Simulation summary

r2SCAN+rVV10 run on LiBaYSe3 (Cmcm) finished: net moment = 0.0 μB/atom
r2SCAN+rVV10 run on CdMgTe2 (R3m) finished: bulk modulus = 40 GPa